A substitutional Si dopant (Si_Ge) in Ge-I was studied in DFT-HSE06, where its net spin moment (charge 0) equals 0 μB.
A vacancy of Si next to interstitial Li in alpha-quartz SiO2 (space group P3221) was studied in DFT-HSE06 (remark: the host may rearrange around v_Si–Li_i(+1)), where its net spin moment (charge +1) equals 2 μB.
Within DFT-HSE06, a P–vacancy defect pair (P_C–V_Si) in 4H-SiC (remark: P_C–v_Si can rearrange into a lower defect) is found to have a net spin moment (charge -2) of 1 μB and a net spin moment (charge -3) of 0 μB.
Within DFT-HSE06, a N–F defect pair (N_O–F_i) in baddeleyite (ZrO2) (remark: N_O–F_i can rearrange into a lower defect) is found to have a net spin moment (charge -2) of 0 μB.
Within DFT-HSE06, In on Hf's site next to interstitial Cu in monoclinic HfO2 (space group P21/c) is found to have a net spin moment (charge +2) of 0 μB, a net spin moment (charge +1) of 1 μB and a net spin moment (charge 0) of 0 μB.
Within DFT-HSE06, a Mg atom occupying an Al lattice site (Mg_Al) in theta-Al2O3 (space group C2/m) is found to have a net spin moment (charge +1) of 2 μB, a net spin moment (charge 0) of 1 μB and a net spin moment (charge -1) of 0 μB.
Within DFT-HSE06, a N–Si defect pair (N_P–Si_In) in ZB InP is found to have a net spin moment (charge +1) of 0 μB.
A substitutional In dopant (In_Si) in diamond cubic Si was studied in DFT-HSE06, where its net spin moment (charge 0) equals 1 μB and its net spin moment (charge -1) equals 0 μB.
Within DFT-HSE06, Fe on Ga's site next to In on Ga's site in β-Ga2O3 (space group C2/m) is found to have a net spin moment (charge 0) of 5 μB and a net spin moment (charge -1) of 4 μB.
A Hf–Si defect pair (Hf_Y–Si_Y) in C-type Y2O3 was studied in DFT-HSE06, where its net spin moment (charge +3) equals 1 μB, its net spin moment (charge +2) equals 0 μB, its net spin moment (charge 0) equals 0 μB, its net spin moment (charge -1) equals 1 μB and its net spin moment (charge -2) equals 0 μB.
Within DFT-HSE06, a N atom occupying an O lattice site (N_O) in rutile GeO2 (space group P4_2/mnm) is found to have a net spin moment (charge 0) of 1 μB and a net spin moment (charge -1) of 0 μB.
Within DFT-HSE06, a vacancy–vacancy defect pair (V_Cu–V_O) in cubic Cu2O (space group Pn-3m) is found to have a net spin moment (charge 0) of 1 μB and a net spin moment (charge -1) of 0 μB.
An As–N defect pair (As_C–N_C) in cubic C (space group Fd-3m) was studied in DFT-HSE06, where its net spin moment (charge +2) equals 0 μB, its net spin moment (charge +1) equals 1 μB and its net spin moment (charge 0) equals 0 μB.
Within DFT-HSE06, a W–vacancy defect pair (W_Hf–V_Hf) in monoclinic ordered Hf0.5Zr0.5O2 (space group Pc) (ordered arrangement of the alloy atoms) (remark: some electrons of W_Hf–v_Hf(-7) may be the host's own; W_Hf–v_Hf(-7) may not be converged; W_Hf–v_Hf can rearrange into a lower defect; a level of W_Hf–v_Hf may be missing) is found to have a net spin moment (charge -7) of 1 μB.
Within DFT-HSE06, a Mg–vacancy defect pair (Mg_B–V_N) in h-BN (space group P6_3/mmc) is found to have a net spin moment (charge +1) of 1 μB, a net spin moment (charge 0) of 0 μB, a net spin moment (charge -1) of 1 μB and a net spin moment (charge -2) of 0 μB.
Within DFT-HSE06, Ti on Mo's site next to a vacancy of S in 2H-MoS2 (space group P63/mmc) is found to have a net spin moment (charge -1) of 1 μB and a net spin moment (charge -2) of 0 μB.